* Pt2O3 (platinum oxide) (Cmmm): r2SCAN density of states at the Fermi level 0.34 per eV per atom
* intermetallic CaLa3Ru (Pmmm): r2SCAN density of states at the Fermi level 1.08 per eV per atom
* SrMgAgGe2 (strontium magnesium silver germanide) (I-4m2): r2SCAN density of states at the Fermi level 0.22 per eV per atom
* intermetallic Ca2Au15Bi2 (R-3m): r2SCAN density of states at the Fermi level 0.32 per eV per atom
* La3In3Al2 (Cmcm): r2SCAN density of states at the Fermi level 0.33 per eV per atom
* intermetallic Rh4IrPd (P4/mmm): r2SCAN density of states at the Fermi level 1.44 per eV per atom
* intermetallic LaNi2Pt3 (P6/mmm): r2SCAN density of states at the Fermi level 0.76 per eV per atom
* Y6SiSe5 (C2/m): r2SCAN density of states at the Fermi level 0.39 per eV per atom
* Co2ThSiC (Cmcm): r2SCAN density of states at the Fermi level 0.55 per eV per atom
* CuGePSe (R3m): r2SCAN density of states at the Fermi level 0.12 per eV per atom
* Sr2AgAl3Ge4 (strontium silver aluminum germanide) (P-4m2): r2SCAN density of states at the Fermi level 0.19 per eV per atom
* intermetallic SrCaAg2 (Pmma): r2SCAN density of states at the Fermi level 0.62 per eV per atom
* Rh6Zn5Ge (Cmmm): r2SCAN density of states at the Fermi level 0.33 per eV per atom
* intermetallic ScGa (I41/amd): r2SCAN density of states at the Fermi level 0.72 per eV per atom
* intermetallic Mg3Pd2AgIn3 (P-62m): r2SCAN density of states at the Fermi level 0.31 per eV per atom
* Sc3CoRh2 (P-3m1): r2SCAN density of states at the Fermi level 0.28 per eV per atom
* ThMoB4 (thorium molybdenum boride) (Cmmm): r2SCAN density of states at the Fermi level 0.33 per eV per atom
* intermetallic LaMg6In4 (P-6m2): r2SCAN density of states at the Fermi level 0.34 per eV per atom
* La2Ni4IrSb3 (lanthanum nickel iridium antimonide) (P-4m2): r2SCAN density of states at the Fermi level 0.76 per eV per atom
* Ti3Cr2Si3 (titanium chromium silicide) (P63/mcm): r2SCAN density of states at the Fermi level 0.58 per eV per atom
* Ti6IrSe2 (titanium iridium selenide) (P-62m): r2SCAN density of states at the Fermi level 0.54 per eV per atom
* La3Pd6Ag2 (Im-3m): r2SCAN density of states at the Fermi level 0.20 per eV per atom
* Ca5P3 (calcium phosphide) (P63/mcm): r2SCAN density of states at the Fermi level 0.053 per eV per atom
* intermetallic Au2InGa2 (P63/mmc): r2SCAN density of states at the Fermi level 0.32 per eV per atom
* Mn5B6 (manganese boride) (Cmmm): r2SCAN density of states at the Fermi level 0.29 per eV per atom
* Ce2ReC2 (Pnma): r2SCAN density of states at the Fermi level 0.93 per eV per atom
* Pd2HfGe (palladium hafnium germanide) (Cmcm): r2SCAN density of states at the Fermi level 0.57 per eV per atom
* Zr4SiC2S (P-6m2): r2SCAN density of states at the Fermi level 0.41 per eV per atom
* Mn2CrGeN (P-4m2): r2SCAN density of states at the Fermi level 0.32 per eV per atom
* Sr2Pt4BiAs3 (strontium platinum bismuth arsenide) (P-4m2): r2SCAN density of states at the Fermi level 0.47 per eV per atom
* intermetallic YRh2Zn10 (Fmmm): r2SCAN density of states at the Fermi level 0.43 per eV per atom
* In2SnSe4 (indium tin selenide) (C2/m): r2SCAN+rVV10 density of states at the Fermi level 0.038 per eV per atom